First-principles data

At the binary-encounter-Bethe (BEB) theory on G0W0 levels//ωB97X-D3(BJ) level, gaseous BI2 (name: boron diiodide) (remark: not checked against measurements) shows a total electron-impact ionization cross section at 70 eV of 12.7 Å², a total electron-impact ionization cross section at 100 eV of 11.6 Å², a total electron-impact ionization cross section at 200 eV of 8.36 Å², a total electron-impact ionization cross section at 500 eV of 4.56 Å² and a total electron-impact ionization cross section at 1000 eV of 2.68 Å². At the binary-encounter-Bethe (BEB) theory on G0W0 levels//ωB97X-D3(BJ) level, gaseous GaMe2Ph (name: dimethyl(phenyl)gallium) (remark: not checked against measurements) shows a total electron-impact ionization cross section at 70 eV of 24.1 Å², a total electron-impact ionization cross section at 100 eV of 23.3 Å², a total electron-impact ionization cross section at 200 eV of 18.5 Å², a total electron-impact ionization cross section at 500 eV of 11.0 Å² and a total electron-impact ionization cross section at 1000 eV of 6.74 Å². At the binary-encounter-Bethe (BEB) theory on G0W0 levels//ωB97X-D3(BJ) level, gaseous CH2F (name: fluoromethyl radical) (remark: not checked against measurements) shows a total electron-impact ionization cross section at 70 eV of 3.72 Å², a total electron-impact ionization cross section at 100 eV of 3.83 Å², a total electron-impact ionization cross section at 200 eV of 3.31 Å², a total electron-impact ionization cross section at 500 eV of 2.08 Å² and a total electron-impact ionization cross section at 1000 eV of 1.30 Å². According to binary-encounter-Bethe (BEB) theory on G0W0 levels//ωB97X-D3(BJ), gaseous ZrF2(NMe2)2 (name: bis(dimethylamido)difluorozirconium) (remark: not checked against measurements) has a total electron-impact ionization cross section at 70 eV of 23.1 Å², a total electron-impact ionization cross section at 100 eV of 23.0 Å², a total electron-impact ionization cross section at 200 eV of 19.0 Å², a total electron-impact ionization cross section at 500 eV of 11.5 Å² and a total electron-impact ionization cross section at 1000 eV of 7.03 Å². At the binary-encounter-Bethe (BEB) theory on G0W0 levels//ωB97X-D3(BJ) level, gaseous TeBr3 (name: tellurium tribromide) (remark: not checked against measurements) shows a total electron-impact ionization cross section at 70 eV of 18.2 Å², a total electron-impact ionization cross section at 100 eV of 16.8 Å², a total electron-impact ionization cross section at 200 eV of 12.3 Å², a total electron-impact ionization cross section at 500 eV of 6.75 Å² and a total electron-impact ionization cross section at 1000 eV of 3.98 Å². At the binary-encounter-Bethe (BEB) theory on G0W0 levels//ωB97X-D3(BJ) level, gaseous AlH2 (name: aluminium dihydride) (remark: not checked against measurements) shows a total electron-impact ionization cross section at 70 eV of 4.64 Å², a total electron-impact ionization cross section at 100 eV of 4.12 Å², a total electron-impact ionization cross section at 200 eV of 2.88 Å², a total electron-impact ionization cross section at 500 eV of 1.53 Å² and a total electron-impact ionization cross section at 1000 eV of 0.893 Å². At the binary-encounter-Bethe (BEB) theory on G0W0 levels//ωB97X-D3(BJ) level, gaseous SnMe3Et (name: ethyltrimethyltin) (remark: not checked against measurements) shows a total electron-impact ionization cross section at 70 eV of 20.5 Å², a total electron-impact ionization cross section at 100 eV of 19.5 Å², a total electron-impact ionization cross section at 200 eV of 14.9 Å², a total electron-impact ionization cross section at 500 eV of 8.52 Å² and a total electron-impact ionization cross section at 1000 eV of 5.10 Å². At the binary-encounter-Bethe (BEB) theory on Hartree-Fock orbitals with an ωB97M-V threshold level, gaseous NbCl5(PMe3) (name: pentachloro(trimethylphosphine)niobium) (remark: not checked against measurements) shows a total electron-impact ionization cross section at 70 eV of 30.3 Å², a total electron-impact ionization cross section at 100 eV of 29.3 Å², a total electron-impact ionization cross section at 200 eV of 22.9 Å², a total electron-impact ionization cross section at 500 eV of 13.2 Å² and a total electron-impact ionization cross section at 1000 eV of 7.98 Å².